Simulation summary

Q: What does GGA-PBE give for NiFe (space group C2/m, #12) (+0.8% uniaxial strain along [001])?
A: The lattice parameter a is 8.315 Å, the unit-cell edge length b is 2.511 Å, the length of lattice vector c is 4.428 Å, the ρ_calc is 8.354 g/cc, the average nearest-neighbor distance ⟨d_NN⟩ is 2.458 Å and the min. Ni–1NN distance is 2.458 Å.
Measurements on unstrained NiFe (tetrataenite, P4/mmm) find a density of 8.275 g/cm³ (calculated from cell).

Task: estimate the GGA-PBEsol result for In3Ga2AlP6 (space group C2, #5) (on the lattice of In3Ga2AlAs6).
Answer: theoretical energy gap 0.50 eV

Q: What does r2SCAN meta-GGA give for TaW (space group Cmmm) (-3.6% biaxial strain in the (100) plane, other dimensions held)?
A: The DOS within ~0.2 eV of E_F is 0.580 states/eV per atom and the average Fermi velocity is 7.789 10⁵ m/s.

Q: What does DFT-LDA give for Al4P3N (space group P-43m)?
A: The theoretical energy gap is 0.49 eV.